Simulation summary

Q: What does GGA-PBEsol give for SrCuAg in P-6m2 (remark: doubtful)?
A: The ⟨vF⟩ is 6.708 10⁵ m/s.

Task: estimate the HSE06 result for AuPt2Zn in I-4m2 (-3% biaxial strain in the (001) plane).
Answer: calculated energy band gap 0.00 eV